Formula & Space group & Theory & Remark & Electron effective mass m* [m₀] \\
\hline
Ge2SSbScSe4 & Cm & DFT (PBEsol) & doubtful & 0.22 \\
Ge2S8SiSn & P-4 & DFT (PBEsol) & - & 0.56 \\
Hf2N2S & P6_3/mmc & DFT (r2SCAN) & - & 0.44 \\
Ce2PdZnO6 & R-3 & DFT (r2SCAN) & doubtful: the gap is so narrow that the bands may be inverted & 6.61 \\
CN6Si2Y2 & Immm & vdW-DF-C09 & doubtful: the gap is so narrow that the bands may be inverted & 0.79 \\
KLaO2 & P63/mmc & DFT (LDA) & - & 0.94 \\
Cs2KAc3Te6 & C2/m & HISS+SOC & doubtful & 0.47 \\
AgAlSSe & Pm & r2SCAN+D3(BJ) & - & 0.32 \\